{"formula": "monoclinic NiFeO(PO4)", "sg": "C2/c", "case": "element: Ni", "xc": "PBEsol+U+V (U and V by linear response)", "highest PBEsol+U+V on-site magnetic moment [μB]": 3.91}
{"formula": "rhombohedral LaNiO3", "sg": "R-3c", "case": "double counting: following, kelvin: 600", "xc": "PBEsol+DMFT at 600 K with no U on the anions", "magnetic-ion character at the poorer band edge in DMFT, set to 0 if gapless or if a wide band determines the gap [%]": 0.0}
{"formula": "Co3NiPtCu", "sg": "C2", "case": "transition: Curie", "xc": "PBE linear response, Monte Carlo", "T_C from linear-response J_ij [K]": 1081}
{"formula": "orthorhombic NaLiEu2As2", "sg": "Ibam", "xc": "r2SCAN meta-GGA", "calculated density [g cm⁻³]": 5.51, "E_hull (compound itself excluded from the hull) [meV atom⁻¹]": 42, "E_coh [eV per atom]": 3.21, "total density of states (TDOS) at E_F [per eV per atom]": 0.16}
{"formula": "monoclinic CuFe2O4", "sg": "P21/m", "xc": "r2SCAN+rVV10", "maximum local magnetic moment [μB]": 3.72, "μ_0M [T]": 0.16, "E(lowest non-FM order) − E(FM) [meV per magnetic atom]": -196, "measured": "CuFe2O4 (phase not stated): saturation magnetisation = 0.17 T (298 K)"}
{"formula": "hexagonal Ti2Mn3Ge3O", "sg": "P63/mcm", "xc": "r2SCAN meta-GGA", "enthalpy of formation [eV per atom]": -0.69}
{"formula": "Ra3Pr4O9", "sg": "R3", "xc": "r2SCAN meta-GGA", "volume [Å³/atom]": 19.9}
{"formula": "monoclinic Mn2V3O8", "sg": "Cm", "xc": "r2SCAN+U", "magnetization M [μB per atom]": 0.00}
{"formula": "defect chalcopyrite HgGa2S4", "sg": "I-4", "xc": "DFT (PBE)", "calculated smallest direct band-gap energy E_g,dir [eV]": 1.55, "measured": "smallest direct gap = 2.84 eV"}
{"formula": "Pd3AgSn8", "sg": "Pm-3m", "xc": "r2SCAN meta-GGA", "elastic shear modulus [GPa]": 16, "elastic modulus [GPa]": 46}
{"formula": "Mg5S3Cl4", "sg": "C2/m", "xc": "r2SCAN meta-GGA", "magnetization M [μB per atom]": 0.00}
{"formula": "HfPd2Cd", "sg": "Fm-3m", "xc": "r2SCAN meta-GGA", "K_0 [GPa]": 155}
{"formula": "SrLaTe2", "sg": "Pnma", "xc": "DFT (PBE)", "enthalpy of formation [eV per atom]": -1.58}
{"formula": "Rb2Mn3Se4", "sg": "Ibam", "xc": "r2SCAN meta-GGA", "maximum local magnetic moment [μB]": 4.22, "μ_0M [T]": 0.00, "E(lowest non-FM order) − E(FM) [meV per magnetic atom]": -247}
{"formula": "Hf2Ta3C3F", "sg": "P-3m1", "xc": "the learned potential PET-MAD, at its own relaxed structure and not DFT's", "mean atomic volume of the MLFF-optimized structure [Å³/atom]": 13.37, "ML-potential energy of formation for structures optimised with the same potential [eV per atom]": -1.236, "machine-learned force field energy above the hull of competing phases at MLFF-optimised geometries [meV atom⁻¹]": 50}
{"formula": "orthorhombic NaMnO2", "sg": "Pnnm", "xc": "r2SCAN+U+rVV10", "enthalpy of formation [eV per atom]": -1.95}